Computed values

We ran r²SCAN + spin-orbit coupling on orthorhombic MnPd2Au5 [Pbam] and found that its orbital moments (spins along c, Mn) is 0.011 μB and its orbital moments (spins along a, Mn) is 0.015 μB.

We ran r2SCAN on CdBeS2 [I-42d] and found that its hole polaron mass is 0.97 m_e.

When monoclinic La3PtIn [C2/m] is calculated with r2SCAN, the field gradient Vzz (Pt) is -30.9 ×10²¹ V/m² and the field gradient's asymmetry (Pt) is 0.70.

When SrCuAs [P63/mmc] is calculated with GW (G0W0@HSE06), the computed least direct gap is 1.15 eV, the computed band gap with spin-orbit coupling is 0.80 eV and the computed least direct gap with spin-orbit coupling is 1.11 eV.

When tetragonal Sc2Pd9Au [P4/mmm] is calculated with r2SCAN, the field gradient Vzz (Au) is 1.59 ×10²¹ V/m² and the field gradient's asymmetry (Au) is 0.00.

We ran DD-RSH-CAM on a F vacancy in strontium vanadate fluorapatite (Sr5V3O12F) and found that its transition level below conduction band (+1/0) is 2.29 eV.

We ran r2SCAN on Ca2Ir2Si [C2/c] and found that its quadrupole coupling size (Ir) is 709 MHz and its highest NQR line (Ir) is 369 MHz.

We ran HSE06 + spin-orbit coupling on the junction between Al0.75In0.25N and Ga0.75Al0.25N, coherently strained to (10−10)-oriented GaN (remark: this method failed a lab check: barrier for holes) and found that its hole barrier from the first layer into the second is -0.161 eV.